Computed values

formula; symmetry; case; theory; average outward breathing displacement of the defect's nearest neighbours [angstrom]; largest host-atom relaxation distance [angstrom]
MgCdZnSe3; Cm; neutral Se antisite on the Mg site, 36 atoms per supercell; DFT (r2SCAN); 0.128; 0.247